Simulation summary

Within r2SCAN+U, Tl2CoMnCl6 [P-1] is found to have a magnetic moment of 0.20 μB/atom.
Within r2SCAN+U+rVV10, TlMnICl2 [P2_1/m] is found to have a Neel temperature of 11 K, a molecular-field ordering temperature of 54 K, a Curie-Weiss temperature θCW of -60 K, a magnon bandwidth W of 5.9 meV, a maximum spin-wave velocity of 4.1 km/s and a magnon velocity (minimum) of 0.59 km/s.
vanadium(III) fluoride [C2/c] was studied in r2SCAN+U, where its avg. Bader charge (V) equals 2.17 e and its avg. Bader charge (F) equals -0.72 e.
RbFeCl3·2H2O [Pcca] was studied in r2SCAN+U, where its Curie-Weiss temperature θCW equals -40 K.